Calculated properties

## TiN(100) (clean surface), bis(cyclopentadienyl)dihydridomolybdenum adsorbed on a full inhibitor layer of bis(dimethylamino)dimethylsilane (bound by SiMe2(NMe2)2 → SiC4H12N* + C2H6N*; 1.1 per nm²), less one molecule per cell,, simulation cell cross-section 1.78 nm²
transition-state theory on r2SCAN+rVV10 results
remark: not checked against measurements; with estimated vibrations
Arrhenius desorption activation energy of the intact molecule at 250 °C: 2.10 eV
log10 of the attempt frequency for molecular desorption in s⁻¹ at 250 °C: 17.8
log10 k_des (k_des in s⁻¹) for desorption of the intact molecule at 150 °C: -7.1
log10 k_des (k_des in s⁻¹) for desorption of the intact molecule at 250 °C: -2.3
log10 k_des (k_des in s⁻¹) for desorption of the intact molecule at 350 °C: 0.9

## zinc-blende Si0.5Ge0.5, hydrogen–boron complex (H_i–B_Ge), ordered alloy, ground-state structure in each charge state
r2SCAN results
remark: the pair may not be bound; not checked against measurements
(0/2-) CTL above the VBM: 0.75 eV
pressure coefficient of the (0/-2) transition level relative to the valence band maximum: -30 meV/GPa
d(EC − ET)/dp, 0/-2 level: 12 meV/GPa